Simulation summary

α-cristobalite SiO2(101) with 4.9 single silanols per nm², band of the Si-O stretch of OH bonded to Si (mixed with the motion of the slab's own bonds; the lower in wavenumber of 2 such; 2 modes per cell) at the reacting site after the step O-H* + SiMe3(NEt2) → O-SiMe2(NEt2)* + CH4, 1.6 nm² cell by DFT (PBEsol) (remark: such values missed their lab check in r2SCAN+rVV10; the product may have lower forms) => harmonic wavenumber (intensity-weighted mean) 895 cm-1